Simulation summary

- AuAg9In2 [P4/mmm], Pb_In defect, on 1 of 4 sublattice sites: DFT-r2SCAN (remark: doubtful) average DOS within approximately ±0.4 eV of the Fermi level 0.295 states/eV per atom
- ordered Al0.5In0.5 [P4/mmm]: DFT-PBE (remark: doubtful) average DOS within approximately ±0.4 eV of the Fermi level 0.441 states/eV per atom